First-principles data

When the Ca-Y pair (Ca$_{\mathrm{Al}}$–Y$_{\mathrm{Al}}$) in α-aluminum(III) oxide (charge 0, spin 1/2, about C1 symmetry, nucleus: Ca with 6 O at 2.04 to 2.47 Å, part of the defect, 2.47 Å from the atom with the most spin) is calculated with r2SCAN on HSE06 geometries, the calcium-43 NQCC is -5.90 MHz and the ∫(ρ↑ − ρ↓) dV over the atom's Voronoi cell is -0.002 electrons. We ran hybrid DFT (HSE06) on the Ca-Cl pair (Ca$_{\mathrm{Ga}}$–Cl$_{\mathrm{O}}$) in β-gallium sesquioxide (C2/m) (charge +1, spin 1/2, on the O site with 3 Ga at a mean 1.91 Å and the Ga site with 6 O at a mean 2.00 Å, about C1 symmetry, nucleus: Ca with 5 O at 2.11 to 2.36 Å and 1 Cl at 2.55 Å, part of the defect, 2.36 Å from the atom with the most spin) (remark: the sign means little, as η is near 1) and found that its calcium-43 NQCC is -4.19 MHz and its η is 0.94. When the Ca-Ge pair (Ca$_{\mathrm{Ga}}$–Ge$_{\mathrm{Ga}}$) in alpha-gallium mononitride (charge +1, spin 1/2, about C1 symmetry, nucleus: Ca with 4 N at 2.19 to 2.27 Å, part of the defect, 2.25 Å from the atom with the most spin) is calculated with r2SCAN on HSE06 geometries, the calcium-43 NQCC is -2.22 MHz and the ∫(ρ↑ − ρ↓) dV over the atom's Voronoi cell is 0.038 electrons. We ran PBEsol on HSE06 geometries on the Ca-vacancy pair (Ca$_{\mathrm{Zr}}$–V$_{\mathrm{O}}$) in monoclinic zirconium(IV) oxide (P2$_1$/c) (charge -1, spin 1/2, on the O site with 3 Zr at a mean 2.09 Å, about C1 symmetry, nucleus: Ca with 6 O at 2.19 to 2.36 Å, part of the defect, 4.06 Å from the atom with the most spin) and found that its calcium-43 NQCC is -4.65 MHz and its ∫(ρ↑ − ρ↓) dV over the atom's Voronoi cell is 0.107 electrons.